Simulation summary

| Formula | Symmetry | Method | Energy of mixing from InSbS3 and InSbTe3 in the P3m1 structure [meV/atom] |
|---|---|---|---|
| In₂Sb₂TeS₅ | Cm, No. 8 | DFT (LDA) | 57.36 |